When near-interface N_C in SiO2/4H-SiC (polar faces) (1.5 Å deep in 4H-SiC from interface 1, SiO2 on the (0001) Si face, 4-fold Si-coordinated site) is calculated with TASK (remark: one site in one model; shallow levels aren't counted), the favoured charge state with the Fermi energy at the 4H-SiC VBM is 1 e and the most stable charge state when EF lies at the CBM of 4H-SiC is 0.00 e.